{"compound": "Ta₆C₅", "space_group": "C2/m", "system": "biaxially strained by +1% in the (001) plane", "method": "DFT-PBEsol", "lowest optical phonon at the zone centre (negative if imaginary) [cm⁻¹]": 119.9}